DFT results

According to LDA, TiO2 in its rutile form ((110) film clamped to the lattice of IrO2, space group Cmm2, the ideal rutile cell's axes a ≤ b, single domain at 0 K and fixed strain) (remark: the same calculation in r2SCAN+rVV10 missed its lab check; the cell is polar, so this may be a frozen ferroelectric's response; undoped rutile TiO2 comes out much too soft) has a mean static permittivity of 69.4, a static permittivity normal to the film of 85.9, a static permittivity along a of 79.9, a static permittivity along b of 79.9 and a static permittivity along c of 48.5.

According to r²SCAN+rVV10 with PBEsol's Born charges and ε∞, SrHfO3 perovskite (1 Hf_Sr + 1 Sr vacancy per 8 f.u.) (lowest arrangement found, stress-free, space group Pmm2, pseudocubic axes a ≤ b ≤ c, single domain at 0 K and fixed strain) (remark: this method missed its lab check) has a mean static permittivity of 25.5, a static permittivity along a of 30.1, a static permittivity along b of 23.4 and a static permittivity along c of 23.1.

At the r2SCAN level, the tetragonal (P42/nmc) phase of Hf0.5Zr0.5O2 doped with Ca on 3.12% of cation sites, with 1.56% of the O sites vacant for charge compensation (lattice-matched to the polar phase's (111) plane under 0% biaxial strain, own minimum-energy orientation, cation disorder from a single Zr16Hf15CaO63 SQS) (remark: the same calculation in r2SCAN+rVV10 missed its lab check; functionals disagree widely) shows a mean static permittivity (at fixed strain) of 71.7, a static permittivity normal to the film (at fixed strain, with its fourfold axis at about 55° to the film's normal) of 95.1, a lowest principal static permittivity (at fixed strain) of 19.6, a middle principal static permittivity (at fixed strain) of 68.7 and a highest principal static permittivity (at fixed strain) of 126.9.

At the r2SCAN level, ZrO2:Zn,W (3.12 and 3.12 cat%, respectively) in the monoclinic P21/c phase (fully relaxed Zr30ZnWO64 supercell, one special quasi-random structure) shows a mean static permittivity (at fixed strain) of 21.0, a lowest principal static permittivity (at fixed strain) of 17.2, a middle principal static permittivity (at fixed strain) of 22.0 and a highest principal static permittivity (at fixed strain) of 23.7.

According to LDA, TiO2 in its rutile form ((100) film at 0% biaxial strain, space group P42/mnm, the ideal rutile cell's axes, single domain at 0 K and fixed strain) (remark: the same calculation in r2SCAN+rVV10 missed its lab check; undoped rutile TiO2 comes out much too soft) has a mean static permittivity of 242, a static permittivity normal to the film of 195, a static permittivity along a of 195, a static permittivity along b of 196 and a static permittivity along c of 336.

According to r²SCAN+rVV10, Ge-doped tetragonal ZrO2 (P42/nmc) with 3.12% of the cation sites substituted (fully relaxed Zr31GeO64 supercell, one special quasi-random structure) (remark: this method missed its lab check) has a mean static permittivity (at fixed strain) of 42.0, a lowest principal static permittivity (at fixed strain) of 19.1, a middle principal static permittivity (at fixed strain) of 53.1 and a highest principal static permittivity (at fixed strain) of 53.8.

At the HSE06 level, P21/c ZrO2 with 12.5% of the cations replaced by Y, charge-balanced by O vacancies at 3.12% site concentration (fully relaxed Zr28Y4O62 supercell, one special quasi-random structure) shows a mean static permittivity (at fixed strain) of 19.0, a mean optical permittivity of 4.36, a lowest principal static permittivity (at fixed strain) of 16.6, a middle principal static permittivity (at fixed strain) of 19.4 and a highest principal static permittivity (at fixed strain) of 21.0.

At the r2SCAN level, t-phase ZrO2 (P42/nmc) with 6.25 cation % Y filled layer by layer into adjacent cation planes stacked along [010] of the polar phase and compensating vacancies at 1.56% of the O positions (Zr30Y2O63 periodic cell, no epitaxial constraint, relaxed lattice) (remark: the same calculation in r2SCAN+rVV10 missed its lab check) shows a mean static permittivity (at fixed strain) of 48.3, a lowest principal static permittivity (at fixed strain) of 20.5, a middle principal static permittivity (at fixed strain) of 61.7 and a highest principal static permittivity (at fixed strain) of 62.7.

According to LDA, cerium-doped ZrO2 in the polar Pca2_1 phase, Ce on 6.25% of cation sites ((111) film, +1% biaxial strain, one Zr30Ce2O64 SQS) (remark: not checked against measurements) has a mean static permittivity (at fixed strain) of 27.0, a static permittivity normal to the film (at fixed strain) of 26.5, a mean optical permittivity of 5.65, a static permittivity along the long axis a (at fixed strain) of 22.9, a static permittivity along b (at fixed strain) of 29.1 and a static permittivity along the polar axis c (at fixed strain) of 29.1.

According to r2SCAN, Dy-substituted polar orthorhombic Hf0.5Zr0.5O2 with Dy on 12.5% of cation sites and 3.12% of the O sites vacant to compensate it (fully relaxed Hf14Zr14Dy4O62 supercell, one special quasi-random structure) has a mean static permittivity (at fixed strain) of 24.7, a static permittivity along the long axis a (at fixed strain) of 20.9, a static permittivity along b (at fixed strain) of 24.9 and a static permittivity along the polar axis c (at fixed strain) of 28.3.

At the r²SCAN+rVV10 level, t-phase (P42/nmc) ZrO2 with Ge dopants on 3.12% of cation sites and non-charge-compensating vacancies on 3.12% of O sites (fully relaxed Zr31GeO62 supercell, one special quasi-random structure) (remark: this method missed its lab check) shows a mean static permittivity (at fixed strain) of 44.7, a lowest principal static permittivity (at fixed strain) of 20.2, a middle principal static permittivity (at fixed strain) of 55.0 and a highest principal static permittivity (at fixed strain) of 59.0.

At the r²SCAN+rVV10 level, La,Ce-codoped m-Hf0.5Zr0.5O2 (P21/c), 6.25% La and 3.12% Ce per cation site, compensating V_O on 1.56% of O sites (fully relaxed Zr15Hf14La2CeO63 supercell, one special quasi-random structure) shows a mean static permittivity (at fixed strain) of 20.1, a lowest principal static permittivity (at fixed strain) of 16.9, a middle principal static permittivity (at fixed strain) of 21.1 and a highest principal static permittivity (at fixed strain) of 22.2.